DFT results

PET-OMat-S (machine-learned potential) run on monoclinic PbSn2ZnSe4 [P2/m] finished: frequency of the lowest Γ-point optical mode (negative values denote imaginary frequencies) = -78.49 cm⁻¹
Stillinger-Weber (force field) run on trigonal HgZn3Se3Te [P3m1] finished: V/N = 25 Å³ per atom
PBEsol run on CaPtO3 [Cmcm], +2.25% shear strain between [100] and [010] finished: CBM effective mass = 1.03 m_0
BEEF-vdW run on tetragonal UNi2B2C [I4/mmm], uniaxial strain ε = +0.75% along [110] finished: calculated bandgap = 0.0 eV
vdW-DF-cx run on Nb4Fe4Ru4Al3Ga [P-43m] (remark: doubtful: it includes the strain energy of another functional's geometry) finished: enthalpy of formation = -0.5 eV atom⁻¹
PBEsol run on AlB3N2P2, atomically thin sheet finished: mean 2D Young's modulus = 178.6 N/m
WC run on monoclinic WMo2TaO8 [P2/m], under +2.25% shear between [100] and [001] finished: D(E) averaged from about 0.4 eV below to about 0.4 eV above EF = 0.429 states/eV per atom
r2SCAN+D3(BJ) run on Cu2Al2Se3Te [Pm] (remark: doubtful: it includes the strain energy of another functional's geometry) finished: enthalpy of formation = -0.5 eV atom⁻¹
PBEsol run on trigonal Bi2CN2O2 [P-3m1] finished: frequency of the lowest Γ-point optical mode (negative values denote imaginary frequencies) = 64.85 cm⁻¹
PBEsol run on tetragonal VCo3 [I4/mmm] finished: frequency of the lowest Γ-point optical mode (negative values denote imaginary frequencies) = 205.7 cm⁻¹
r2SCAN run on HfNbLiCuSn4 [Pmm2] finished: optical reflectivity at a wavelength of 589 nm = 56.46 %, refractive index n (λ = 589 nm) = 3.611, absorption index k at 589 nm = 3.451, refractive index n (λ = 193 nm) = 1.201, absorption index k at 193 nm = 2.717
LAK run on Co5GaAl4 [P4/mmm] (remark: doubtful: it includes the strain energy of another functional's geometry) finished: enthalpy of formation = -0.3 eV atom⁻¹